When B6P5N in Cm (+1.5% shear strain between [100] and [010]) is calculated with r2SCAN+rVV10, the hole mass (harmonic mean over directions) is 0.300 m_e.
We ran PBEsol on tetragonal Sr2TiSnO6 in P4/mmm (at 2.5 GPa) (remark: doubtful) and found that its hole mass (harmonic mean over directions) is 1.070 m_e.
We ran GFN1-xTB (tight binding) on rhombohedral SnSi4C5 in R3m (+6.75% shear strain between [1-100] and [0001]) and found that its hole mass (harmonic mean over directions) is 1.129 m_e, its energy relative to the unstrained cell is 15.62 meV/atom and its shear stress is 6.419 GPa.
When hexagonal boron nitride in P-6m2 (-3% biaxial strain in the (0001) plane) is calculated with rev-vdW-DF2 (remark: doubtful), the hole mass (harmonic mean over directions) is 0.875 m_e.
We ran PBEsol on rhombohedral GaAl3O6 in R3 (-1.5% biaxial strain in the (11-20) plane) (remark: doubtful) and found that its hole mass (harmonic mean over directions) is 1.681 m_e.
We ran PBE+D3 on hexagonal trilithium bismuthide in P6_3/mmc (-0.8% uniaxial strain along [0001]) and found that its hole mass (harmonic mean over directions) is 0.247 m_e.
We ran r²SCAN on tetragonal Pb2TiSnO6 in P4/mmm (remark: doubtful) and found that its hole mass (harmonic mean over directions) is 0.535 m_e.
When orthorhombic tungstia in Cmcm (+1.2% uniaxial strain along [001]) is calculated with r²SCAN (remark: doubtful), the hole mass (harmonic mean over directions) is 1.607 m_e.